First-principles data

compound, system, theory, remark, result
gaseous ZnMe2(NH3), name: amminedimethylzinc, ωB97M-V without VV10//ωB97X-D3(BJ), not checked against measurements, mean static electronic polarisability 10.0 Å3
surface reaction NH* + O* → OH* + N* on the Rh(111) surface, -, r²SCAN+rVV10//rev-vdW-DF2, the same calculation in rev-vdW-DF2 missed its lab check; the slab's lower magnetic state isn't used, activation energy E_a (reference: reactants adsorbed separately) 1.63 eV
gas-phase addition of Si2H6 to rhodium mono(acetylacetonate) producing Rh(SiH3)2(acac), acac: acetylacetonate, PBE0-D3(BJ)//ωB97X-D3(BJ), the same calculation in ωB97M-V missed its lab check on activation energies; a ground state's spin is unsure; one step's saddle wasn't found in DFT, H(TS) − ΣH(isolated starting reactants) at 298 K for step 2 of 2 on the singlet path -231.7 kJ mol⁻¹
Cu2O(100) with 5.6 bridging OH per nm² (a model of copper's native oxide), "reaction [C2H3O2]* + Ru(tmm)(CO)3 → [C2H3O2]Ru(tmm)(CO)2* + CO (Ru(tmm)(CO)3 = tricarbonyl(trimethylenemethane)ruthenium) at a full inhibitor layer of acetic acid (bound by AcOH + OH* → C2H3O2* + H2O; 5.6 per nm²), less one molecule per cell,, 1.43 nm² cell, gas at 10 Pa", transition-state theory on optB88-vdW//r²SCAN+rVV10, not checked against measurements; an unconfirmed saddle; with estimated vibrations, "Arrhenius activation energy E_a with the adsorbed state as initial state, T = 250 °C 2.08 eV; log10[k(250 °C)/s⁻¹] for the adsorbed precursor state reacting -7.7; log10 of the reverse rate constant in s⁻¹ at 250 °C 7.7; decadic logarithm of the reaction probability per incident molecule at 250 °C -18.0"
gas-phase oxidative addition of CH3CH2I to Ru(CO)4 to form Ru(C2H5)I(CO)4, -, PW6B95-D3(BJ)//ωB97X-D3(BJ), the same calculation in ωB97M-V missed its lab check on activation energies; backside and radical paths weren't searched, "enthalpy of activation at 298 K (singlet pathway, from separated reactants) 51.8 kJ mol⁻¹"
bare Mo(110), "reaction HfCl4 → HfCl3* + Cl* at a full inhibitor layer of butanal (bound by butanal → C4H7O* + ½ H2; 5.9 per nm²), 1.54 nm² cell", r²SCAN+rVV10, includes a rearrangement of the surface, Hf–Cl distance between the reacting atoms in the transition state 3.29 angstrom; Cl–Mo distance between the reacting atoms in the transition state 3.94 angstrom
(001)Si/Si4O5N2 structure, Si atom (bonded to 4 O at 1.59 to 1.78 Å; 1.7 Å from the defect's centre; 4.7 Å into the amorphous Si4O5N2 from the interface) at an N vacancy (charge +1; 3.7 Å into the amorphous Si4O5N2 from the interface) in a stack, HSE06 ΔSCF, atoms' shifts narrowly missed their lab check; one small model of the interface; atoms move off their sites; the frozen core made Si's shifts 12% too large in test molecules, ΔE_B(Si 2p) relative to the same atom in the defect-free system 1.77 eV
gaseous PdCl2(PMe3)⁺, "doublet, cation of: dichloro(trimethylphosphine)palladium", ωB97X-D3(BJ), -, zero-point vibrational energy 3.234 eV
a 2-atom Sb cluster on bare β-Mo2N(001), "lowest form found, unreacted with the surface", r²SCAN+rVV10, this method missed its lab check; the slab's magnetism may be an artefact, cluster binding energy per atom vs. separated adatoms on the surface (positive = bound) -0.88 eV; dissociation energy for loss of one atom as an isolated adatom -1.77 eV; E_b = (E_slab + n E_atom − E_cluster/slab)/n 3.84 eV
electron-attachment-induced fragmentation of vapor-phase SnOBr2 into SnBr2⁻ and neutral O, -, PBE0-D3(BJ)//ωB97X-D3(BJ), not checked against measurements, thermodynamic energy threshold E_thr at 0 K 0.54 eV
5-layer stack of BN in Ab Ca Ab Ba Ac stacking, "anion positions in capital letters, lowest atomic plane first", rev-vdW-DF2 with spin-orbit coupling, not checked against measurements, "E_C(M) − E_vac,top -1.645 eV; fraction of the CBM state localized on layer 1 from the bottom 2 %; fraction of the CBM state localized on layer 2 from the bottom 12 %; fraction of the CBM state localized on layer 3 from the bottom 33 %; fraction of the CBM state localized on layer 4 from the bottom 38 %; fraction of the CBM state localized on layer 5 from the bottom 15 %"
wurtzite Al0.75Sc0.25N with In on 16.7% of the cation sites, "stress-free, one quasi-random Al28Sc12In8N48 cell", r2SCAN, not checked against measurements, a 3.286 angstrom; c-axis length 5.165 angstrom
"(2×2)-O/Ru(0001) (0.25 ML, hcp hollow)", "C atom (in C7H9; bonded to H and 2 C, and to Ru of the surface; C-C 1.43 to 1.45 Å, C-surface Ru 2.23 Å; one of 3 alike) of the adsorbed product of the step Ru(EtCp)2 → Ru(EtCp)* + EtCp*, θ = 0.99 nm⁻²", RPBE ΔSCF on r²SCAN+rVV10 geometries, not checked against measurements; the product may have lower forms, "C 1s XPS chemical shift vs. C bonded to H, 2 C and Ru in the free Ru(EtCp)2 molecule (non-hydrogen neighbours at 1.43, 1.43 and 2.18 Å), after addition of the work function of the adsorbate-free surface -0.56 eV"
isolated neutral Cr–Tc diatomic system, "lowest-lying state found, measured from the free-atom dissociation limit", scalar-relativistic MP2, "not checked against measurements; less sure, as one determinant describes the pair poorly", V(r = 1.6 Å) 1.096 eV
ZrO2 with the monoclinic P21/c crystal structure, "relaxed lattice, no epitaxial constraint", r2SCAN, not checked against measurements, orientationally averaged ε_∞ 4.86
gaseous butanethiol (BuSH), "C atom (bonded to 2 H and 2 C; the lower in binding energy of 2 such), one molecule in free space", r²SCAN ΔSCF on r²SCAN+rVV10 geometries, -, "C 1s core ionization energy (vacuum-level reference, calibrated using one measured peak) 290.65 eV; shift in C 1s core ionisation energy relative to carbon attached to 4 H in CH4 gas -0.20 eV; C 1s initial-state shift vs. C bound to 4 H in CH4(g) 0.69 eV; final-state effect on the C 1s core-electron binding energy shift from C bonded to 4 H in gaseous CH4 -0.89 eV"